vdW-DF3-opt1 gives chlorine incorporated on the beryllium sublattice (site 2 of 2) in BeP₂ in #15 (substituted fraction x = 1/8) (remark: doubtful: it includes the strain energy of another functional's geometry) a substitutional energy of 2.73 eV.
optB86b-vdW predicts that copper incorporated on the ruthenium sublattice in Ru₂NiB₂ in #127 (substituted fraction x = 1/16) (remark: doubtful: it includes the strain energy of another functional's geometry) has a substitutional energy of 0.75 eV.
TASK predicts that a 2D sheet of Sb₂SSeI₂ in #6 (3 layers thick) (remark: doubtful) has a CBM depth below vacuum of 4.05 eV.
MS-PBEl predicts that the neutral titanium vacancy (next to 8 Ti and 4 Zn) in Ti₄Zn in #139 (simulation box of 25 atoms) has a DOS near E_F (about ±0.4 eV) of 1.133 states/eV per atom.
PBEsol gives Mo₂WPt₆Cu₃ in #65 a mean atomic volume of 14.1 Å^3/atom.
PBEsol gives a neutral tantalum-on-aluminum antisite defect (site 2 of 4) in TiTaPt₂Al₄ in #25 (supercell size: 32 atoms, reference: pure elements) a formation enthalpy of 0.18 eV.
r2SCAN-L predicts that BaIrGe in #129 has a DOS near E_F (about ±0.2 eV) of 0.651 states/eV per atom.
HSE06+D3 predicts that a 2D sheet of Sn₂TeS₆ in #162 (2 layers thick) has a computed E_gap of 1.68 eV.